When a T4-type C adatom (directly above a second-layer C) with a dangling bond backed by three Si, near nitrided SiO2 on the polar faces of 4H-SiC (0.5 Å into the amorphous SiO2 from interface 1, the Si face, (0001), of 4H-SiC against nitrided SiO2, total charge +1, reaction: C-H → bare C + H in a nearby bond) is calculated with r2SCAN + transition-state theory with a kT/h prefactor (remark: one path at one site in one model; a route with other bond changes is lower; the bonds that change differ from those named; an end point may not be fully relaxed; more than one step, with one saddle converged; the same calculation in HSE06 missed its lab check), the base-10 logarithm of the zero-point-corrected forward rate in s⁻¹ at 125 °C is -17.1 and the base-10 logarithm of the zero-point-corrected forward rate in s⁻¹ at 400 °C is -4.6.